First-principles data

When the reaction Mo(NtBu)2(NMe2)* + H2 → MoH(NtBu)(NHtBu)(NMe2)* on AlN(0001), with NH2 on three in four of the top Al atoms and NH3 on the rest, carrying the product of N-H* + Mo(NtBu)2(NMe2)2 → N-Mo(NtBu)2(NMe2)* + HNMe2 (surface cell area 1.00 nm²) is calculated with rev-vdW-DF2//r²SCAN+rVV10 (remark: not checked against measurements; the polar slab has an unscreened field; the precursor's own reaction is doubtful), the ETS − EIS, with the adsorbed state as initial state (IS) is 1.79 eV, the transition-state energy referenced to the reactants at infinite separation is 1.70 eV and the energy change of reaction from isolated reactants to adsorbed products is 0.67 eV.
We ran LAK on r²SCAN geometries on bismuth-doped germanium (Fd-3m) with a substitutional dopant concentration of 6.8×10²⁰ cm⁻³ (1.56 at.%) (non-SOC calculation, ordered array of neutral impurities, host at its undoped r2SCAN lattice constants, conduction band edge defined at L) (remark: the same calculation in HSE06 missed its lab check; the sampled k-points may miss some valleys) and found that its optical band gap widening (undoped host, same electron concentration, jellium background) is 0.363 eV, its optical effective mass m*_opt of the dopant-free host with as many extra electrons and a uniform neutralizing background is 0.180 m_e and its unscreened plasma frequency of the undoped host with the same number of electrons in a jellium background is 2.29 eV.
When O vacancy with 2 added F atoms near the amorphous HfO2/amorphous In3GaZn2O8 interface (at a depth of 0.0 Å in amorphous HfO2 from interface 2) is calculated with HSE06 (remark: one site in one model; includes a wider rearrangement of the stack; a lower structure may be missing; not checked against measurements), the binding energy against dissociation into 2 free F atoms (positive = bound), with charge +2 conserved is 5.22 eV, the binding energy against dissociation into 2 free F atoms (positive = bound), at EF = EV of amorphous In3GaZn2O8 is 5.22 eV, the total detachment energy of 2 F to free atoms, Fermi level at midgap of amorphous In3GaZn2O8 is 6.21 eV and the energy required to remove 2 F as free atoms, with EF at the CBM of amorphous In3GaZn2O8 is 8.47 eV.
When a free-standing 0.62 nm diameter [110] nanowire of CoSi2 (Fm-3m) (9 atoms per repeat, as Co3Si6, 300 K, current along the wire) is calculated with r2SCAN (remark: not checked against measurements; magnetic here, unlike the bulk, perhaps spuriously; functionals differ widely on its moments; another spin state competes; the k-mesh may miscount a channel), the ballistic conductance is 3.07 G₀, the ballistic conductance per unit cross-sectional area is 0.793 ×10¹⁵ S/m², the per-area ballistic conductance ratio (G/A)/(G/A)_bulk is 0.993, the σ/σ_bulk (same constant τ) is 0.701 and the majority-spin ballistic conductance fraction G_maj/(G_maj + G_min) is 68 %.